Calculated properties

Crystal & Symmetry & System & Method & Remark & Result \\
\hline
Nb₂TaC₃ & Immm & +1% biaxial strain parallel to (001) & PW91 & - & density of states within about 0.2 eV of the Fermi level 0.348 states/eV per atom; energy relative to the unstrained cell 4.415 meV/atom; mean in-plane stress, positive in tension 6.123 GPa \\
Mn₂In₂N₃Cl₃ & P-6m2 & - & PBE & - & density of states within about 0.2 eV of the Fermi level 0.156 states/eV per atom; spin polarisation near the Fermi level 66.90 %; largest spin moment on one atom 3.528 μB \\
Fe₂ReSi & Fm-3m & cell parameters taken from MnFe₂Si & WC & - & density of states within about 0.2 eV of the Fermi level 0.724 states/eV per atom; mean Fermi velocity 3.013 10⁵ m/s; spin polarisation near the Fermi level 60.53 %; largest spin moment on one atom 1.128 μB \\
NiPdPtRu₃ & Pmm2 & - & PBEsol & - & density of states within about 0.2 eV of the Fermi level 1.542 states/eV per atom \\
Ta2IrCo5 & Amm2 & -1.2% biaxial strain in the (010) plane & PBE & - & density of states within about 0.2 eV of the Fermi level 0.850 states/eV per atom \\
Al₂RuMo₅ & P-4m2 & - & SCAN & doubtful & density of states within about 0.2 eV of the Fermi level 0.553 states/eV per atom \\
Sc3AlN & Pm-3m & on the lattice of Sc3InN & PBE & - & density of states within about 0.2 eV of the Fermi level 0.462 states/eV per atom \\
Co₅Fe₄Mn & P2/m & - & r²SCAN+rVV10 & - & density of states within about 0.2 eV of the Fermi level 0.861 states/eV per atom; spin polarisation near the Fermi level -59.33 %; largest spin moment on one atom 2.897 μB \\
TiSSe & P6₃mc & - & r2SCAN & doubtful & density of states within about 0.2 eV of the Fermi level 0.135 states/eV per atom \\
RhCo7 & C2/m & +1% uniaxial strain along [001] & PBEsol & - & density of states within about 0.2 eV of the Fermi level 1.238 states/eV per atom; spin polarisation near the Fermi level -59.82 %; largest spin moment on one atom 1.735 μB; energy relative to the unstrained cell 1.015 meV/atom; uniaxial stress, positive in tension 2.974 GPa \\
monoclinic CoGe & - & -2.4% biaxial strain parallel to (001) & PBE & - & density of states within about 0.2 eV of the Fermi level 0.530 states/eV per atom \\
ordered YMg₁.₅Cd₂.₅ & Amm2 & - & r2SCAN & - & density of states within about 0.2 eV of the Fermi level 0.486 states/eV per atom \\
CuRb₄SbBr₃ & P-6m2 & - & PBEsol & - & density of states within about 0.2 eV of the Fermi level 0.294 states/eV per atom \\
MoTaS₃Se & P3m1 & - & vdW-DF-C09 & - & density of states within about 0.2 eV of the Fermi level 0.413 states/eV per atom \\
NiCoSi₂ & P4/mmm & cell parameters taken from CoPdSi₂ & PBE & - & density of states within about 0.2 eV of the Fermi level 0.636 states/eV per atom; mean Fermi velocity 3.825 10⁵ m/s; spin polarisation near the Fermi level -35.64 %; largest spin moment on one atom 0.463 μB \\
TiPbN₂ & P-6m2 & - & r2SCAN & - & density of states within about 0.2 eV of the Fermi level 0.680 states/eV per atom; mean Fermi velocity 2.989 10⁵ m/s; spin polarisation near the Fermi level 58.87 %; largest spin moment on one atom 0.856 μB \\